Ga vacancy with added 2 H near the interface of pseudomorphic Al0.25Ga0.75N on GaN(0001), 4.2 Å into the Al0.25Ga0.75N from interface 1, the Ga face, (0001), of GaN against Al0.25Ga0.75N by HSE06 hybrid DFT (remark: one site in one model; not checked against measurements) → binding energy (positive if bound) relative to 2 separate atoms of interstitial H 5.0 Å into the Al0.25Ga0.75N (Fermi level at mid-gap of GaN) 7.08 eV, binding energy (positive if bound) relative to 2 separate atoms of interstitial H 5.0 Å into the Al0.25Ga0.75N (Fermi level at the CBM of GaN) 6.27 eV